According to dielectric-dependent range-separated hybrid r2SCAN, B_Te point defect in suspended monolayer 2H-MoTe2 (remark: such values missed their lab check) has a transition level above valence band (+1/0) of 0.20 eV, a transition level below conduction band (+1/0) of 1.70 eV, a transition level relative to the vacuum level (+1/0) of -5.20 eV, a transition level above valence band (0/-1) of 0.86 eV, a transition level below conduction band (0/-1) of 1.04 eV and a transition level relative to the vacuum level (0/-1) of -4.54 eV.

According to B2GP-PLYP-D3(BJ)//ωB97X-D3(BJ), gaseous FeCpH(CO)2⁻ (doublet, anion of: dicarbonyl(cyclopentadienyl)hydridoiron) (remark: spin-contaminated) has an electronic energy of the quartet relative to the doublet of 1.53 eV.

According to HSE06, Hf at the As position in monoclinic As2Se3 in #14 (4e site, 3-fold Se coordination, ⟨d⟩ = 2.42 Å) (remark: spin-orbit coupling matters here, and is left out; less sure for a partly filled d or f shell; a charge may not be stable; this method missed its lab check) has a transition level above valence band (-2/-3) of 1.88 eV and a transition level below conduction band (-2/-3) of 0.18 eV.

According to LAK on r2SCAN geometries, an O atom (bonded to 2 In, 1 Ga and 1 Zn; 2.76 Å from the defect) at an O vacancy holding two H (charge 0; as two H on metals; the missing O was bonded to 3 In and 1 Ga; nearest metals Ga at 1.9 Å, In at 2.3 Å, In at 2.3 Å, In at 2.4 Å and In at 3.5 Å) in a-In–Ga–Zn–O with cation ratio In:Ga:Zn = 5:1:3 (remark: such values missed their lab check; a learned potential made the glass) has a quadrupole coupling C_Q of ¹⁷O of 1.83 MHz.

At the PBE0-D3(BJ)//ωB97X-D3(BJ) level, gaseous RhOBr2 (name: dibromooxorhodium) (remark: not checked against measurements) shows a vertical ionization energy of 9.88 eV, an adiabatic ionization energy of 9.83 eV, a vertical electron affinity of 2.85 eV, an adiabatic electron affinity of 3.42 eV and an anion vertical detachment energy of 4.02 eV.

According to PBE0-D3(BJ)//ωB97X-D3(BJ), the gas-phase dissociative electron attachment e⁻ + SnH2Et → SnH2 + C2H5⁻ (remark: not checked against measurements) has a thermochemical threshold energy at 0 K of 1.95 eV.

According to rev-vdW-DF2, the reaction CoF2* → CoF* + F* on Co(0001) (remark: this method missed its lab check) has an activation barrier from the adsorbed reactant of 0.44 eV.

At the r²SCAN level, HfO2 in the tetragonal P42/nmc phase with 6.25% lutetium and 6.25% tantalum substitution on the cation sublattice (no applied stress, one SQS realization with cell contents Hf28Lu2Ta2O64) (remark: not checked against measurements; the tetragonal cell is distorted, and is tetragonal only on average) shows a shortest edge of the pseudocubic cell of 5.076 Å, a middle edge of the pseudocubic cell of 5.076 Å and a longest edge of the pseudocubic cell of 5.210 Å.

According to r2SCAN with HSE06 band edges, interstitial Zn in α-quartz SiO2 in P3221 (remark: a lower state may be missing; an unsure finite-size correction; a charge may not be stable; such peaks were too low in GaN) has an emission peak if radiative (hole capture at charge +1) of 2.55 eV.

According to HISS, V_O with added N near the a-Al2O3/a-InGaZnO4 interface (distance from interface 1 into the amorphous InGaZnO4: 0.2 Å) (remark: one site in one model; includes a wider rearrangement of the stack; the same calculation in HSE06 missed its lab check) has a transition level above valence band of amorphous InGaZnO4 (+4/+2) of 2.22 eV.

According to PBEsol on r2SCAN+rVV10 geometries, a free-standing (001) slab of monoclinic (P21/c) HfO2 with 6 cation layers (double-sided HF adsorption, 1 per side per 26 Å² cell) (remark: not checked against measurements) has a surface energy (mean of both faces, relative to the crystal and free HF at 0 K) of 0.18 J/m2, an energy relative to the bulk monoclinic (P21/c) phase and free HF at 0 K of 50.5 meV per cation and an energy change from the bare film (per HF taken up, negative if favorable) of -2.493 eV.

According to r2SCAN+rVV10//rev-vdW-DF2, POF3 adsorbed on Ir(111) (remark: the same calculation in rev-vdW-DF2 missed its lab check on binding energies) has a harmonic free energy of adsorption at 10 Pa (200 °C) of 0.64 eV, a harmonic free energy of adsorption at 10 Pa (300 °C) of 0.90 eV and a harmonic free energy of adsorption at 10 Pa (400 °C) of 1.16 eV.

According to r2SCAN+rVV10, a vacancy of W beside an adatom of H in free-standing monolayer 2H-WS2 (remark: a lower bound, as the guest's own compounds aren't counted; not checked against measurements) has a formation energy when neutral (W-rich, with H from H2 gas) of 6.30 eV and a formation energy when neutral (S-rich, with H from H2 gas) of 3.75 eV.

At the r²SCAN level, cerium-doped HfO2 in the polar Pca2_1 phase, Ce on 6.25% of cation sites (epitaxial constraint: polar phase (001), biaxial strain -2%, orientation of lowest energy for this phase, 1 SQS, Hf30Ce2O64) (remark: not checked against measurements) shows a shortest edge of the pseudocubic cell of 4.957 Å, a middle edge of the pseudocubic cell of 5.163 Å and a longest edge of the pseudocubic cell of 5.288 Å.

At the r2SCAN+rVV10 level, SiH2Cl2 adsorbed on the clean La2O3(0001) surface of the hexagonal phase (coverage 0.83 per nm², reacted: split into SiH2Cl (on La and O) and Cl (on La), 1 Si-Cl bond opened) (remark: not checked against measurements; other products may be lower) shows a reactive adsorption energy from the gas (negative if exothermic) of -2.38 eV.

According to HISS, interstitial H in amorphous In-Zn-O with an In/Zn atomic ratio of 1/5 (averaged over sites) (remark: a learned potential made the glass; not checked against measurements) has a transition level below conduction band (+1/-1, counting only the hydride at -1) of -0.62 eV.

At the ωB97X-D3(BJ) level, gaseous SiCl3 (name: silicon trichloride) shows a harmonic wavenumber (mode 1 of 6 in ascending order) of 166 cm-1, a harmonic wavenumber (mode 2 of 6 in ascending order) of 166 cm-1, a harmonic wavenumber (mode 3 of 6 in ascending order) of 243 cm-1, a harmonic wavenumber (mode 4 of 6 in ascending order) of 487 cm-1, a harmonic wavenumber (mode 5 of 6 in ascending order) of 601 cm-1 and a harmonic wavenumber (mode 6 of 6 in ascending order) of 601 cm-1.

At the r2SCAN+rVV10 level, cerium-doped Hf0.5Zr0.5O2 in the polar Pca2_1 phase, Ce on 25% of cation sites (at zero stress, single quasirandom Hf12Zr12Ce8O64 supercell without domain walls, tensor axes: 1 long axis, 3 along P (P = 0 in fluorite)) (remark: functionals disagree widely) shows a clamped-ion piezoelectric constant e33 of 0.58 C/m² and an internal-strain part of the piezoelectric constant e33 of -1.89 C/m².

At the harmonic transition-state theory on r2SCAN+rVV10//rev-vdW-DF2 level, CH3CC(ads) → CH2CC(ads) + H(ads) on Si-terminated tetragonal MoSi2(112) (remark: the same calculation in rev-vdW-DF2 missed its lab check on barriers; the surface itself rearranges) shows a log10 of the forward rate constant in s⁻¹ (200 °C) of -5.6, a log10 of the forward rate constant in s⁻¹ (300 °C) of -2.3, a log10 of the forward rate constant in s⁻¹ (400 °C) of 0.0 and a log10 of the backward rate constant in s⁻¹ (300 °C, per site at unit coverages) of 0.3.

According to B2GP-PLYP-D3(BJ)//ωB97X-D3(BJ), the gas-phase dissociative ionization e⁻ + InH3(SMe2) → InH3 + Me2S⁺ + 2 e⁻ (remark: not checked against measurements) has a thermochemical threshold energy at 0 K of 9.22 eV.

According to rev-vdW-DF2, HCOO adsorbed on (110)-oriented molybdenum after prior adsorption of 2.3 C₅H₅ groups per nm² (in-plane cell area 1.75 nm²) (remark: this method missed its lab check on clean surfaces) has a formation energy (against H2O(g), CH4(g) and H2(g)) of -0.26 eV.

At the r²SCAN level, H at the coincidence-site interface formed by joining Mo(110) to Ru(0001) (1.05 nm² of interface per solute atom, supercell with 15:16 surface cells, rotation angle 24.7°, in-plane strains in Ru of 3% and 0.9%) (remark: this method missed its lab check; an idealized interface, with no sites tried inside the Ru) shows a Rice-Wang change in the work of separation per solute atom (negative if embrittling) (solute on the Mo fracture surface) of -0.89 eV and a change in the work of separation per area (solute on the Mo fracture surface) of -0.14 J/m².

According to r2SCAN+rVV10//rev-vdW-DF2, CH3NH2 adsorbed on the W (110) facet (remark: the same calculation in rev-vdW-DF2 missed its lab check) has an adsorption energy (negative if bound) of -1.53 eV and a formation energy (against CH4(g), NH3(g) and H2(g)) of -0.39 eV.

At the ωB97M-V/SMD//B3LYP-D4 with 12 explicit outer waters plus a DLPNO-CCSD(T) correction found without them level, the aqueous equilibrium HS⁻ ⇌ S²⁻ + H⁺ (ligand, in any protonation state: sulfide) (remark: the method's mean absolute error on like measurements is 1.0 log units) shows a pKa at 25 °C of 18.9.